compound	case	method	mean length of the stretching bonds [Å]
α-cristobalite SiO2(101) with 4.9 single silanols per nm²	band of the Sn-O stretch of OH bonded to Sn (the higher in wavenumber of 2 such; one mode per cell) at the reacting site before the step Sn-O-H* + HfCl4 → Sn-O-HfCl3* + HCl (earlier: SnCl4 binds at O-H and loses Cl as HCl, then H2O replaces the grafted group's Cl with OH, releasing HCl (three times)), 1.6 nm² cell	PBEsol	1.965